Calculated properties

formula  symmetry  case  method  relative volume change [%]
TaW4Cr4  I4/mmm  at 12 GPa  r²SCAN  -3.859
V₃Nb₃Ge₂Si  P6̄2m  at 5 GPa  PBEsol  -2.610
NiCo5Ge3  P63/mcm  at 6 GPa  PBEsol  -2.519
NbMoSe₄  R3m  at 2 GPa  r2SCAN+D3(BJ)  -3.982
C₄Cl₃CoO₄Ge  R3  at 0.5 GPa  r2SCAN+D3(BJ)  -4.356
Ru₃ZnSi₂  P4/mmm  at 3 GPa  r²SCAN  -1.206
InAl₅As₄P₂  P3m1  at 2 GPa  HSE06  -2.435
ReRh₅Ni₂  I4/mmm  at 16 GPa  PBEsol  -4.877
BaMgAgGa  R3m  at 6 GPa  r²SCAN  -12.24
pentaerythritol (C₅H₁₂O₄)  -  at 2 GPa  HSE06+D3  -6.847
Mg₂Pt₂ZnIn  P4̄m2  at 4 GPa  r²SCAN  -3.903
AgPbOBr  P4/nmm  at 4 GPa  r2SCAN+rVV10  -14.71
AgCu₃Au₃In  P6̄m2  at 3 GPa  r²SCAN  -2.129
SbInPAs  R3m  at 1 GPa  r2SCAN+rVV10  -3.594
SnPt₃S₄Se₄  P3m1  at 0.5 GPa  r2SCAN+D3(BJ)  -1.795
CdSn₄Se₅  I4/m  at 4.5 GPa  r²SCAN  -7.098
CsSrBi  P4/nmm  at 2 GPa  HSE06  -10.31
Al₄SiC₄  P6₃mc  at 1.5 GPa  HSE06  -0.808
Bi2AsSeCl  I-4m2  at 0.5 GPa  r²SCAN  -0.959
Ruddlesden-Popper Sr2SnO4  I4/mmm  at 6 GPa  HSE06  -4.255
Ti₄ZnRh  P4/nmm  at 8 GPa  r²SCAN  -4.873
La2RhPt3Sn4  P-4m2  at 2 GPa  r²SCAN  -1.655
ZnTe  P6₄22  at 4 GPa  HSE06  -6.354
TiSnPtSe₆  P312  at 6 GPa  r2SCAN+rVV10  -12.54